Computed values

Crystal & Space group & Case & Method & Remark & 0 K emission peak width (FWHM) for capture of a CBM electron by the 0 charge state [eV] & Spectral width of the emission at T = 0 K (h⁺ capture, initial q = -1) [eV] \\
\hline
cubic BAs & F-43m & Cu on B's site, net spin 2 μB at charge 0 and 1 μB at charge -1 & HISS & the spin is unsure; such values missed their lab check & 0.08 & 0.09 \\